{"compound": "Hf3Zr2C5", "space_group": "R-3m", "system": "-1% uniaxial strain along [0001]", "method": "PET-OMat-S (machine-learned potential)", "ΔE vs. the undeformed cell [meV/atom]": 1.465, "uniaxial stress (tension positive) [GPa]": -3.693}
{"compound": "trigonal Ge3Si", "space_group": "P3m1", "system": "under +4.5% shear between [0001] and [11-20]", "method": "PET-OMat-S (machine-learned potential)", "ΔE vs. the undeformed cell [meV/atom]": 5.775, "shearing stress [GPa]": 1.813}
{"compound": "hexagonal WMoS4", "space_group": "P-6m2", "system": "under uniaxial strain of +2.4% in the [0001] direction", "method": "GFN1-xTB (tight binding)", "remark": "doubtful: it relaxed to a cell whose proportions differ from the given one's by over 8%", "ΔE vs. the undeformed cell [meV/atom]": 2.247, "uniaxial stress (tension positive) [GPa]": 1.602}
{"compound": "rhombohedral GaInN2", "space_group": "R-3m", "system": "(0001) biaxial strain, ε∥ = -3.6%, ε⊥ = 0", "method": "GFN1-xTB (tight binding)", "ΔE vs. the undeformed cell [meV/atom]": 32.45, "half-trace of the in-plane stress tensor (compression negative) [GPa]": -12.46}